Simulation summary

We ran RPBE on Al diffusion along the Σ17 (530)[001] symmetric tilt grain boundary in bcc Mo (remark: the same calculation in r2SCAN missed its lab check; may depend on the cell's width) and found that its barrier to aluminum migration by an interstitial or interstitialcy mechanism along [35̄0] is 1.66 eV.

When Al diffusion along the coincidence interface of Cu(111) with Ti(0001) (CSL-type match of 4:3 surface cells, in-plane rotation 30°, Ti strain -0.6% and -0.6%) is calculated with r2SCAN (remark: this method missed its lab check; an idealized interface; may depend on the cell's width), the barrier to aluminum migration by an interstitial or interstitialcy mechanism along [1̄01] is 1.07 eV and the barrier to aluminum migration by an interstitial or interstitialcy mechanism along [12̄1] is 1.07 eV.